Computed values

crystal, case, method, remark, result
Al(CH3)3Br/Mo(321), -, rev-vdW-DF2, "some starts fell apart, so it may be short-lived", q_Bader(ads) -0.65 e; work function change upon adsorption at one adsorbate per 1.11 nm² -0.20 eV; largest harmonic frequency of the adsorbed species 3010 cm⁻¹
CH3CH2CH2CH2/θ-CuAl2(001) (Al-terminated), -, rev-vdW-DF2, -, q_Bader(ads) -0.75 e; work function change upon adsorption at one adsorbate per 1.46 nm² -0.06 eV; largest harmonic frequency of the adsorbed species 3003 cm⁻¹
Cl2 adsorbed on the β-Si3N4(0001) surface bearing 6.0 F and 6.0 NH groups per nm², 0.67 intact molecules per nm², r2SCAN+rVV10, -, "total Bader charge summed over the adsorbate atoms, net of nuclear charge 0.02 e; adsorption-induced vacuum level shift -0.06 eV"
SiCH3/Ru(0001), -, rev-vdW-DF2, -, q_Bader(ads) 0.54 e; work function change upon adsorption at one adsorbate per 1.02 nm² -0.49 eV; largest harmonic frequency of the adsorbed species 3030 cm⁻¹
SiH2I2 adsorbed on the clean NiAl(110) surface, 1.08 intact molecules per nm², r2SCAN+rVV10, "partly dissociated, with a bond stretched by over 18%", "total Bader charge summed over the adsorbate atoms, net of nuclear charge -0.58 e; change in surface work function due to the adsorbate -0.60 eV"
CCHCHCHCHC adsorbed on Si-terminated Mo5Si3(110), -, rev-vdW-DF2, -, q_Bader(ads) -3.28 e; work function change upon adsorption at one adsorbate per 1.01 nm² -0.25 eV; largest harmonic frequency of the adsorbed species 3066 cm⁻¹
H2 adsorbed on a free monolayer of MoS2, "coverage 0.72 per nm², intact", r2SCAN+rVV10, -, "total Bader charge summed over the adsorbate atoms, net of nuclear charge 0.00 e; adsorption-induced vacuum level shift 0.00 eV"
Si-terminated CoSi2(111) slab carrying adsorbed Co(CH3C(O)CHC(CH2)O), -, rev-vdW-DF2, -, q_Bader(ads) -1.36 e; work function change upon adsorption at one adsorbate per 1.12 nm² -1.00 eV; largest harmonic frequency of the adsorbed species 3094 cm⁻¹
PH3 on fluorinated alpha-Al2O3(0001) with 15.3 bridge-bonded F per nm², 0.73 intact molecules per nm², r2SCAN+rVV10, -, "total Bader charge summed over the adsorbate atoms, net of nuclear charge 0.02 e; adsorption-induced vacuum level shift -0.04 eV"
IrCl(CO)(ads) on IrAl(110) with Al/Ir termination, -, rev-vdW-DF2, -, q_Bader(ads) -1.21 e; work function change upon adsorption at one adsorbate per 1.02 nm² 0.32 eV; largest harmonic frequency of the adsorbed species 1963 cm⁻¹
BiMe3 adsorbed on bare Cu(111), 1.14 intact molecules per nm², r2SCAN+rVV10, -, "total Bader charge summed over the adsorbate atoms, net of nuclear charge 0.26 e; change in surface work function due to the adsorbate -1.10 eV"
atomic chlorine adsorbed on iridium (111) with oxygen preadsorbed at 9.7 atoms/nm², 1.03 nm² surface supercell, rev-vdW-DF2, "the layer rearranges into a higher form than its reference, and a lower one may exist; the search may have missed a lower arrangement of the layer", q_Bader(ads) -0.33 e; ΔΦ (after minus before adsorption) 0.22 eV; largest harmonic frequency of the adsorbed species 303 cm⁻¹
B2H6/bixbyite-Y2O3(111) (clean surface), 0.52 intact molecules per nm², r2SCAN+rVV10, "at best metastable, as a reacted form is lower in r2SCAN+rVV10", "total Bader charge summed over the adsorbate atoms, net of nuclear charge -0.06 e; adsorption-induced vacuum level shift -0.08 eV"
Mo(CO)3 adsorbed on Si-terminated tetragonal MoSi2(112), -, rev-vdW-DF2, -, q_Bader(ads) -0.05 e; work function change upon adsorption at one adsorbate per 1.24 nm² 0.36 eV; largest harmonic frequency of the adsorbed species 1981 cm⁻¹
pyridine adsorbed on bare amorphous InGaZnO4, 0.86 intact molecules per nm², r2SCAN+rVV10, "one small patch, and a learned potential made the glass", "total Bader charge summed over the adsorbate atoms, net of nuclear charge 0.12 e; adsorption-induced vacuum level shift -1.37 eV"
atomic O adsorbed on bare bixbyite In2O3(111), coverage 0.56 per nm², r2SCAN+rVV10, a bond of the surface opens, "total Bader charge summed over the adsorbate atoms, net of nuclear charge -0.59 e; adsorption-induced vacuum level shift 0.25 eV; absolute net spin population of the adsorbate from Hirshfeld analysis 0.00 Bohr magnetons"
"H2O adsorbed on fluorinated anatase TiO2(101), with 5.2 terminal F and 5.2 bridging F per nm²", 0.86 intact molecules per nm², r2SCAN+rVV10, -, "total Bader charge summed over the adsorbate atoms, net of nuclear charge 0.09 e; adsorption-induced vacuum level shift -0.43 eV"
"Mo(CO)6 adsorbed on fluorinated β-Ga2O3(010), with 2.9 terminal F and 8.7 bridging F per nm²", "coverage 0.73 per nm², intact", r2SCAN+rVV10, "the surface is metastable, as it has a lower form", "total Bader charge summed over the adsorbate atoms, net of nuclear charge 0.05 e; adsorption-induced vacuum level shift -0.87 eV"
AlH3I adsorbed on Al/Sc-terminated Al3Sc(111), -, rev-vdW-DF2, "a pose with a barely broken bond is lower; some starts fell apart, so it may be short-lived", q_Bader(ads) -1.98 e; work function change upon adsorption at one adsorbate per 1.16 nm² 0.29 eV; largest harmonic frequency of the adsorbed species 1137 cm⁻¹
H2O adsorbed on bare TiN(100), "coverage 0.86 per nm², intact", r2SCAN+rVV10, -, "total Bader charge summed over the adsorbate atoms, net of nuclear charge -0.01 e; change in surface work function due to the adsorbate -0.13 eV"
Si2H6 on hydroxylated α-quartz SiO2(0001) with 9.7 geminal (Q2) silanols per nm², 0.70 intact molecules per nm², r2SCAN+rVV10, some Bader basins are ill defined, "total Bader charge summed over the adsorbate atoms, net of nuclear charge 0.02 e"
HfCl4 adsorbed on the clean IrO2(110) surface, 0.83 intact molecules per nm², r2SCAN+rVV10, "partly dissociated, with a bond stretched by over 18%; the thin slab distorts; at best metastable, as a reacted form is lower in r2SCAN+rVV10", "total Bader charge summed over the adsorbate atoms, net of nuclear charge 0.32 e; change in surface work function due to the adsorbate 0.74 eV"
SiH3N(CH3)2 adsorbed on Co/Si-terminated CoSi(100) precovered with 1.3 iPr-amd per nm², "1.56 nm² cell, iPr-amd: N,N'-diisopropylacetamidinate", rev-vdW-DF2, it may split as it lands, q_Bader(ads) -0.22 e; ΔΦ (after minus before adsorption) -0.20 eV; largest harmonic frequency of the adsorbed species 3006 cm⁻¹
adsorbed Mo(NH2)Cl4 on β-phase Mo2N(001) with a mixed Mo–N termination, -, rev-vdW-DF2, -, q_Bader(ads) -1.27 e; work function change upon adsorption at one adsorbate per 1.08 nm² 1.15 eV; largest harmonic frequency of the adsorbed species 3405 cm⁻¹
atomic H adsorbed on Al-terminated γ-TiAl(110), -, rev-vdW-DF2, -, q_Bader(ads) -0.81 e; work function change upon adsorption at one adsorbate per 1.37 nm² -0.04 eV; largest harmonic frequency of the adsorbed species 1229 cm⁻¹
H2Se on a Si(100)-(2×1) slab whose dimer atoms each carry one H, 0.85 intact molecules per nm², r2SCAN+rVV10, -, "total Bader charge summed over the adsorbate atoms, net of nuclear charge 0.00 e; adsorption-induced vacuum level shift 0.04 eV"
SiH(NMe2)3 adsorbed on bare rutile SnO2(110), 0.78 intact molecules per nm², r2SCAN+rVV10, "at best metastable, as a reacted form is lower in r2SCAN+rVV10", "total Bader charge summed over the adsorbate atoms, net of nuclear charge 0.30 e; adsorption-induced vacuum level shift -1.92 eV"
MoO2Cl2 on the bare (0001) facet of hexagonal La2O3, 0.83 intact molecules per nm², r2SCAN+rVV10, -, "total Bader charge summed over the adsorbate atoms, net of nuclear charge -0.38 e; adsorption-induced vacuum level shift 1.24 eV"
SiBr2I/Mo3Si(110) (Si-terminated), -, rev-vdW-DF2, -, q_Bader(ads) -0.40 e; work function change upon adsorption at one adsorbate per 1.35 nm² 0.20 eV; largest harmonic frequency of the adsorbed species 417 cm⁻¹
(CH3)2AlCl adsorbed on unterminated AlN(10-10), 1.08 intact molecules per nm², r2SCAN+rVV10, "at best metastable, as a reacted form is lower in r2SCAN+rVV10", "total Bader charge summed over the adsorbate atoms, net of nuclear charge -0.04 e; adsorption-induced vacuum level shift -0.22 eV"
CH2C(C)N/Al3Ta(110) (Al-terminated), -, rev-vdW-DF2, -, q_Bader(ads) -3.27 e; work function change upon adsorption at one adsorbate per 1.4 nm² 0.15 eV; largest harmonic frequency of the adsorbed species 3150 cm⁻¹
adsorbed CH3CCHCCH2 on Sc–Si-terminated ScSi(010) (lattice constants ordered c < a < b), -, rev-vdW-DF2, -, q_Bader(ads) -2.93 e; work function change upon adsorption at one adsorbate per 1.16 nm² 0.03 eV; largest harmonic frequency of the adsorbed species 2945 cm⁻¹